Calculated properties

With SevenNet-l3i5+D3(BJ) (machine-learned potential), we obtain for hexagonal MoSSe (P-6m2, No. 187) (under uniaxial strain of +1% in the [0001] direction, other dimensions fixed) a min. optical phonon freq. at Γ (imag. as negative) of 14.83 cm-1. With WC, we obtain for rhombohedral Ta-Co compound TaCo<sub>3</sub> (R-3m, No. 166) (ε<sub>biax</sub> = +2.4% in the (0001) plane) an electronic density of states near the Fermi level (within about 0.4 eV) of 1.116 states/eV per atom. With PBE, we obtain for monoclinic Pd<sub>2</sub>GeSi (P2<sub>1</sub>/m, No. 11) an average volume per atom of 15.8 Å^3/atom. Calculations on a sheet of ReSSe with r²SCAN yield an electronic density of states near the Fermi level (within about 0.2 eV) of 0.295 states/eV per atom. With PBE, we obtain for rhombohedral SnPbSi<sub>6</sub> (tin lead silicide) (R3m, No. 160) (ε<sub>biax</sub> = -1% in the (0001) plane) an out-of-plane strain normal to (0001) of 0.497 %. Calculations on GeSi13 (R3m) with PBEsol yield an electron effective mass m* of 0.26 m_0. Calculations on HfZr3O8 (I-42m) (+0.75% biaxial strain in the (110) plane) with r²SCAN yield a computed E<sub>g</sub> (direct) of 4.771 eV. With MACE-MPA-0 (machine-learned potential), we obtain for alpha-MoB2 (P6/mmm) (+1.5% shear strain between [0001] and [11-20]) an E<sub>strained</sub> − E<sub>unstrained</sub> of 0.661 meV/atom and a shear stress of 1.627 GPa. With PBEsol, we obtain for cubic Na<sub>3</sub>AsSe<sub>3</sub> (P2<sub>1</sub>3, No. 198) (ε<sub>biax</sub> = +2.4% in the (001) plane, all other strains zero) an E<sub>strained</sub> − E<sub>unstrained</sub> of 2.594 meV/atom and an average in-plane stress (tensile positive) of 0.956 GPa. Calculations on trigonal BaSr<sub>2</sub>Ti<sub>3</sub>O<sub>9</sub> (barium strontium titanium oxide) (P-3m1, No. 164) with PBEsol (remark: without LO-TO splitting) yield a maximum zone-center phonon frequency (no LO-TO splitting) of 796 cm-1. Calculations on tetragonal Ba<sub>2</sub>TiSnO<sub>6</sub> (barium titanium tin oxide) (P4/mmm, No. 123) (external pressure of 4 GPa) with PBEsol yield an average volume per atom of 13.1 Å^3/atom. Calculations on MgGeO<sub>3</sub> ilmenite with rigid-ion Morse (force field) yield a single-crystal elastic constant C44 of 63.85 GPa, a Poisson's ratio (Hill) of 0.291, a polycrystalline longitudinal sound velocity of 7.993 km s⁻¹, a polycrystalline shear wave velocity of 4.340 km s⁻¹ and a θ<sub>D</sub> from the mean sound velocity of 670.9 K. As measured, MgGeO3 (R-3) has a longitudinal speed of sound of 7.97 km/s (ilmenite structure, polycrystal) and a transverse speed of sound of 4.21 km/s (ilmenite structure, polycrystal).